Simulation summary

Task: estimate the DFT-r2SCAN result for K4MnCu3F12 (Cmmm, orthorhombic).
Answer: magnetic moment 0.10 μB per atom

Task: estimate the DFT (LDA) result for VPtTe4 (C2/m, monoclinic) (-1.5% uniaxial strain along [001]).
Answer: magnetic moment 0.24 μB per atom